Computed values

According to r2SCAN, a Ta-for-Ti substitution (Ta_Ti) in tetragonal lead titanate has a Bader charge of the Ta atom (defect charge +1) of 2.96 e.

At the r2SCAN+rVV10 level, the Ta interstitial (Ta_i) in γ-indium monoselenide (space group R3m, no. 160) shows a Bader charge of the Ta atom (defect charge +3) of 1.61 e, a Bader charge of the Ta atom (defect charge +2) of 1.36 e, a Bader charge of the Ta atom (defect charge +1) of 1.35 e and a Bader charge of the Ta atom (defect charge -1) of 1.23 e.

According to r2SCAN, a Ta substitutional (Ta_Ge) in alpha-germanium has a Bader charge of the Ta atom (defect charge -1) of 0.99 e.

At the r2SCAN level, the Ta interstitial (Ta_i) in ordered PbZr0.5Ti0.5O3 (space group R3m, no. 160) (remark: this charge state isn't settled) shows a Bader charge of the Ta atom (defect charge -1) of 1.30 e.

According to r2SCAN, a Ta-for-In substitution (Ta_In) in indium gallium zinc oxide (space group R3m, no. 160) has a Bader charge of the Ta atom (defect charge +2) of 3.07 e.

According to r2SCAN, a Ta-for-Be substitution (Ta_Be) in α-beryllium oxide (remark: this charge state isn't settled) has a Bader charge of the Ta atom (defect charge 0) of 1.49 e.

According to r2SCAN, interstitial Ta in hexagonal La2O3 (space group P-3m1) (remark: this charge state isn't settled) has a Bader charge of the Ta atom (defect charge +2) of 1.76 e.

According to r2SCAN, Ta on Sn's site in rutile SnO2 (space group P42/mnm) has a Bader charge of the Ta atom (defect charge +1) of 3.10 e.

According to r2SCAN, Ta on Al's site in α-Al2O3 (space group R-3c) has a Bader charge of the Ta atom (defect charge +2) of 3.05 e, a Bader charge of the Ta atom (defect charge +1) of 2.59 e, a Bader charge of the Ta atom (defect charge 0) of 2.07 e, a Bader charge of the Ta atom (defect charge -1) of 1.50 e and a Bader charge of the Ta atom (defect charge -2) of 0.90 e.

According to r2SCAN+rVV10, a Ta-for-Mo substitution (Ta_Mo) in 2H-molybdenum disulfide (space group P63/mmc, no. 194) has a Bader charge of the Ta atom (defect charge -1) of 1.82 e.

According to r2SCAN, a Ta-for-Nb substitution (Ta_Nb) in B-niobium pentoxide (space group C2/c, no. 15) has a Bader charge of the Ta atom (defect charge 0) of 3.04 e.